Calculated properties

SSb4Te5 (Pm), Br_Te defect (site 2 of 5), 1/20 substitution / MACE-MPA-0+D3(BJ) (machine-learned potential) / ΔE_sub -0.70 eV
Mg-Zn compound Mg4Zn3 (P6/mmm), Ag_Mg defect (14-fold site), 1/24 substitution / r2SCAN+D3(BJ)-ATM / ΔE_sub -0.13 eV
Ge2Nb5Sb (Fmmm), Cd_Sb defect, 1/4 substitution / r2SCAN+SOC / ΔE_sub 1.21 eV
cobalt palladium copper selenide Co3Pd2CuSe8 (R3m), Bi_Pd defect (4-fold site), 1/4 substitution / r²SCAN / ΔE_sub 1.49 eV